Simulation summary

formula; symmetry; case; functional; remark; result
Sb atom inserted into amorphous Si3N4; -; charge state -1, EF at midgap, averaged over the lowest-energy site of each cell; r²SCAN; "not checked against measurements; a learned potential made the glass; the guest binds to a flaw of the glass in some cells"; "solution energy relative to bulk Sb 3.68 eV; dissolution energy with respect to a free Sb atom 1.14 eV"
molybdenum hemicarbide; Pbcn, No. 60; Co atom occupying a Mo lattice site; optB86b-vdW on r2SCAN geometries; not checked against measurements; defect formation energy of dissolved Co, chemical potentials fixed by bulk Co and bulk Mo 1.11 eV
Cu atom inserted into amorphous InGaZnO4; -; charge state +2, EF at midgap, averaged over the lowest-energy site of each cell; r²SCAN; "not checked against measurements; a learned potential made the glass"; "solution energy relative to bulk Cu -0.86 eV; dissolution energy with respect to a free Cu atom -4.76 eV"
Mg-atom interstitial in amorphous SiCN:H film material with hydrogen concentration of 39 at.%; -; charge state +1, EF at midgap, averaged over the lowest-energy site of each cell; r2SCAN+rVV10 on r2SCAN geometries; "not checked against measurements; the glass is a bond-switching model; charge or spin leaves the guest in some cells; the glass settled further in some cells"; "solution energy relative to bulk Mg 1.07 eV; dissolution energy with respect to a free Mg atom -0.74 eV"
an extra Al atom in amorphous SiBCN with 8% H; -; charge +3, Fermi level at mid-gap, mean over cells' lowest sites; r2SCAN+rVV10 on r2SCAN geometries; "not checked against measurements; the glass is a bond-switching model; the guest binds to a flaw of the glass in some cells; the glass settled further in some cells"; "solution energy relative to bulk Al 0.26 eV; dissolution energy with respect to a free Al atom -3.48 eV"
titanium disilicide; Fddd, No. 70; bound P–vacancy pair, with the vacancy on the Ti site,, P surrounded by 7 Si and 4 Ti, one Si transferred from the Si to the Ti sublattice, including the cost of creating the vacancy, relative to P in gas-phase P2 and pure elemental Ti; RPBE on rescaled r2SCAN geometries; not checked against measurements; "solution energy without ZPE correction 3.23 eV; dissolution energy with r2SCAN zero-point correction 3.26 eV"
Cu atom inserted into amorphous HfO2; -; q = 0, ensemble mean over amorphous models, lowest-energy site in each; PBEsol on r2SCAN geometries; "not checked against measurements; a learned potential made the glass; charge or spin leaves the guest in some cells; the glass settled further in some cells"; "solution energy relative to bulk Cu 2.29 eV; dissolution energy with respect to a free Cu atom -1.78 eV"
titanium silicocarbide; P63/mmc, No. 194; W atom occupying a Ti lattice site, most favorable crystallographically distinct site; PBEsol on r2SCAN geometries; not checked against measurements; defect formation energy of dissolved W, chemical potentials fixed by bulk W and bulk Ti 0.91 eV